Calculated properties

| Compound | System | Theory | Remark | Result |
|---|---|---|---|---|
| aqueous-phase oxidation of Si(SiH$_{3}$)(OH)$_{2}$-SiH$_{3}$ (a model cluster for silicon) by HO$_{2}$⁻ at the Si-Si bond | 1 extra explicit H2O, etchant concentration 1 mol/L, multi-step oxidative route | DLPNO-CCSD(T)/CBS//B3LYP-D4 plus ωB97M-V/SMD solvation | this method missed its lab check; with so few waters the separated reactants lie too high, so the etchant seems too reactive | G$_{rel}$ of the reactant complex (RC) at 25 °C, with the infinitely separated reactants set to zero -13.5 kJ mol⁻¹; ΔG$_{IM}$ relative to the sum of the isolated reactants (adduct intermediate, T = 25 °C) -9.0 kJ mol⁻¹; Gibbs free energy change from the separate reactants to transition state 2 (Si–O bond formation, Si–Si and O–O bond rupture, H transfer) at 25 °C -3.7 kJ mol⁻¹; product-complex free energy at 25 °C, referenced to the free reactants -567.3 kJ mol⁻¹ |
| OH⁻-mediated Ge–Si bond scission in the SiGe model cluster Ge(SiH$_{3}$)(OH)$_{2}$-SiH$_{3}$ in water | no extra explicit waters, [etchant] = 1 mol/L, by an associative mechanism | ωB97M-V/SMD//B3LYP-D4 | this method missed its lab check; with so few waters the separated reactants lie too high, so the etchant seems too reactive | G$_{rel}$ of the reactant complex (RC) at 25 °C, with the infinitely separated reactants set to zero -24.8 kJ mol⁻¹; ΔG$_{TS1}$ referenced to the separate reactants (Ge–O bond making and H transfer, T = 25 °C) 3.6 kJ mol⁻¹; relative free energy ΔG of the adduct IM1 at 25 °C (separated reactants taken as zero) -20.3 kJ mol⁻¹; free energy of the second transition state (Ge–Si bond breaking) relative to the isolated reactants at 25 °C 13.2 kJ mol⁻¹; second-intermediate free energy referenced to the free reactants (bond broken, entering group bonded to the centre, 25 °C) 10.0 kJ mol⁻¹; ΔG(separated reactants → H-transfer TS3) at 25 °C 27.0 kJ mol⁻¹ |